First-principles data

* AmAgRaS3 (C2/m, no. 12): r2SCAN+rVV10 Ag 4d PDOS at EF (states/eV/Ag atom) 0.042, Ra 6d PDOS at EF (states/eV/Ra atom) 0.051, Am 6d PDOS at EF (states/eV/Am atom) 0.033, Am 5f PDOS at EF (states/eV/Am atom) 1.56, S 3p PDOS at EF (states/eV/S atom) 0.18